First-principles data

| Crystal | Case | Method | Remark | Quadrupole coupling C_Q of ⁷¹Ga [MHz] | Field-gradient asymmetry η |
|---|---|---|---|---|---|
| a-InGaZnO4 cooled at a rate of 3 × 10¹² K/s | Ga atom (bonded to 5 O; to 4 O without the defect; 2.78 Å from the defect) at interstitial H (charge -1; as H on metal; nearest metals In at 1.8 Å, Ga at 2.1 Å, Ga at 2.6 Å, Ga at 2.8 Å and Ga at 2.8 Å) | r2SCAN | such values missed their lab check; a learned potential made the glass; usually not the lowest form at this charge; includes a lasting rearrangement of the glass | -9.6 | 0.44 |